formula; case; method; remark; result
amorphous 3:2:1 indium-gallium-zinc oxide; 12 Zn atoms, quenched sample no. 4, free of defects; r2SCAN meta-GGA; "not checked against measurements; a learned potential made the glass"; "mean initial-state Zn 1s binding-energy shift (of the 7 bonded to 4 O, relative to the mean of all) 0.00 eV; mean initial-state Zn 1s binding-energy shift (of the 5 bonded to 5 O, relative to the mean of all) -0.01 eV"
amorphous 10:1:1 indium-gallium-zinc oxide; 6 Zn atoms, quenched sample no. 5, free of defects; r2SCAN meta-GGA; "not checked against measurements; a learned potential made the glass"; "mean initial-state Zn 1s binding-energy shift (of the 3 bonded to 4 O, relative to the mean of all) 0.16 eV; mean initial-state Zn 1s binding-energy shift (of the 3 bonded to 5 O, relative to the mean of all) -0.16 eV"